DFT results

Si5Zn3 (R-3m, #166) by r²SCAN → density of states within about 0.2 eV of the Fermi energy 0.330 states/eV per atom
Br4Ca2Cl2KNa (Amm2, #38) by PET-OMat-S (machine-learned potential) → formation energy from the elements -2.1 eV/atom